[PET-OMat-S (machine-learned potential)] La3Ru (Pnma), Os substituting for Ru, 1 in 8: substitutional energy = 0.25 eV
[GGA-PBEsol] La4YSe5 (I4/mmm), substitutional chlorine impurity at the selenium site (ClSe) (next to 6 La), 1 in 25: substitutional energy = 0.61 eV
[r²SCAN] MoPt2-type WPt2, substitutional tin impurity at the platinum site (SnPt), 1 in 18: substitutional energy = 1.98 eV
[r2SCAN+rVV10] CaNi3Si2 (P6/mmm), substitutional zinc impurity at the silicon site (ZnSi), 1 in 12 (remark: doubtful: it includes the strain energy of another functional's geometry): substitutional energy = 0.86 eV
[r2SCAN+D3(BJ)-ATM] Sr2HfTiO6 (C2/m), substitutional indium impurity at the titanium site (InTi), 1 in 4: substitutional energy = 7.46 eV
[r²SCAN] zinc-blende HgSe (F-43m), Hg-site Sc, 1-in-16 replacement (remark: doubtful): substitutional energy = -2.96 eV
[PET-OMat-S+D3(BJ) (machine-learned potential)] InAlSb2 (R3m), Ge substituting for Al (site 2 of 2), 1 in 8: substitutional energy = 0.71 eV
[PET-OMat-S (machine-learned potential)] Zr5CoPb3 (P63/mcm), Al substituting for Co, 1 in 4: substitutional energy = -0.40 eV
[PET-OMat-S (machine-learned potential)] stannite Cu2ZnGeS4 (I-42m), B substituting for Ge, 1 in 4: substitutional energy = 0.29 eV
[HSE] Y3Sc2InN6 (C2/m), La substituting for Y (site 1 of 2), 1 in 9 (remark: doubtful: the cells may differ in a second way, such as a distortion that only some of them made, so their differences needn't come from the stated change): substitutional energy = 1.85 eV
[r2SCAN+rVV10] rock-salt PbSe (Fm-3m), V substituting for Pb, 1 in 16 (remark: doubtful: it includes the strain energy of another functional's geometry): substitutional energy = 0.24 eV
[GGA-PBEsol] A15 Nb3Pt (Pm-3n), substitutional strontium impurity at the niobium site (SrNb), 1 in 24: substitutional energy = 3.10 eV
[GGA-PBEsol] IrRhNi2 (I-4m2), Au substituting for Rh, 1 in 9: substitutional energy = 1.08 eV
[HSE] La4BiAs2 (P21/m), substitutional aluminum impurity at the arsenic site (AlAs), 1 in 8: substitutional energy = 3.50 eV
[PET-OMat-S (machine-learned potential)] PtCu3 (I4/mmm), substitutional lithium impurity at the copper site (LiCu) (site 2 of 2), 1 in 24: substitutional energy = -0.62 eV
[HSE] Nb6O (C2/m), substitutional carbon impurity at the oxygen site (CO), 1 in 4: substitutional energy = 2.97 eV
[MACE-MPA-0 (machine-learned potential)] Ag2ZnGeSe4 (I-4), B substituting for Ge, 1 in 5: substitutional energy = 1.00 eV
[r²SCAN] delafossite ScCuO2 (R-3m), substitutional aluminum impurity at the copper site (AlCu), 1 in 7: substitutional energy = -0.67 eV
[BEEF-vdW] RuPt2Al4 (R-3m), substitutional cobalt impurity at the platinum site (CoPt), 1 in 8 (remark: doubtful: it includes the strain energy of another functional's geometry): substitutional energy = 1.60 eV
[PET-MAD-S 1.6 (machine-learned potential)] Hf3Zr3ZnBi2 (P31m), Sn substituting for Bi, 1 in 12: substitutional energy = -0.32 eV
[r²SCAN] K2Te3 (Pnma), S substituting for Te (6-fold site), 1 in 24: substitutional energy = 0.23 eV
[WC] Au7Zn (Fm-3m), substitutional lithium impurity at the zinc site (LiZn), 1 in 4 (remark: doubtful: it includes the strain energy of another functional's geometry): substitutional energy = -0.73 eV
[HSE] Sc6RhAs2 (P31m), substitutional titanium impurity at the scandium site (TiSc) (12-fold site), 1 in 18: substitutional energy = 0.07 eV
[r²SCAN] Ti4AuGa3 (P4/mmm), substitutional tin impurity at the gallium site (SnGa) (site 2 of 2), 1 in 12: substitutional energy = 0.70 eV
[DFT-LDA] CaIrO3-type magnesium metasilicate, substitutional tin impurity at the silicon site (SnSi), 1 in 12 (remark: doubtful: it includes the strain energy of another functional's geometry): substitutional energy = 5.09 eV
[r2SCAN-L] cubic Laves phase NbCo2, substitutional silver impurity at the cobalt site (AgCo), 1 in 16 (remark: doubtful: it includes the strain energy of another functional's geometry): substitutional energy = 1.98 eV
[PET-OMAD-S+D3(BJ) (machine-learned potential)] Be2Si2P3As (C2), Sb substituting for As, 1 in 6: substitutional energy = 0.91 eV
[DFT-LDA] Mg2Sc2Ir4B (I4/mmm), C substituting for B, 1 in 4 (remark: doubtful: it includes the strain energy of another functional's geometry): substitutional energy = 1.41 eV
[MACE-MPA-0 (machine-learned potential)] chalcopyrite cadmium tin phosphide, substitutional arsenic impurity at the tin site (AsSn), 1 in 8: substitutional energy = 0.79 eV
[MS0] orthorhombic zinc germanium nitride, substitutional gold impurity at the zinc site (AuZn), 1 in 8 (remark: doubtful: it includes the strain energy of another functional's geometry): substitutional energy = 4.18 eV
[SG4] LuHCl, substitutional fluorine impurity at the hydrogen site (FH) in a sheet, 1 in 8: substitutional energy = -3.34 eV
[BEEF-vdW] HfGeO4 (I41/a), H substituting for O, 1 in 16: substitutional energy = 5.10 eV